DFT results

[r2SCAN-D4//ωB97X-D3(BJ)] gas-phase dissociative ionization e⁻ + Hf(NEtMe)3 → Hf(NEtMe)2⁺ (rearranged) + NEtMe + 2 e⁻ (remark: not checked against measurements): thermodynamic energy threshold E_thr at 0 K = 8.90 eV
[ωB97M-V//ωB97X-D3(BJ)] appearance of Br⁺ from gaseous SnFBr2 under electron impact (co-products: SnFBr + 2 e⁻) (remark: not checked against measurements): thermodynamic energy threshold E_thr at 0 K = 12.92 eV
[CCSD(T)//ωB97X-D3(BJ)] the gas-phase dissociative electron attachment e⁻ + PH(NHMe)2 → PH(NHMe)⁻ + NHMe (remark: not checked against measurements): thermodynamic energy threshold E_thr at 0 K = 2.46 eV
[ωB97M-V//ωB97X-D3(BJ)] the gas-phase ion-pair formation e⁻ + 4-MeOC6H4NH2 → C6H6N⁺ (SMILES Nc1cc[c]cc1) + OCH3⁻ + e⁻, parent molecule: 4-methoxyaniline (remark: not checked against measurements): thermodynamic energy threshold E_thr at 0 K = 10.38 eV